DFT results

cyclo-CH2CH2CH2CH2CH adsorbed on Mo(321) by rev-vdW-DF2 => shortest C–Mo bond length between adsorbate and surface 2.26 Å, shortest H–Mo bond length between adsorbate and surface 1.96 Å, longest C–C bond in the adsorbed species 1.55 Å, intra-adsorbate C–H bond length 1.19 Å